Within RPBE on rescaled r2SCAN geometries, a free-standing 1.1 nm thick (111) film of Rh (space group Fm-3m, No. 225) (at 300 K, for charge transport in the [10-1] direction in a slab of 5 atomic planes) (remark: not checked against measurements; functionals differ widely on its moments) is found to have a ballistic conductance per width (Fermi level shifted by -0.2 eV) of 27.4 G₀/nm, a ballistic conductance per width (Fermi level shifted by -0.1 eV) of 26.2 G₀/nm, a ballistic conductance per width (Fermi level shifted by +0.1 eV) of 25.3 G₀/nm and a ballistic conductance per width (Fermi level shifted by +0.2 eV) of 25.1 G₀/nm.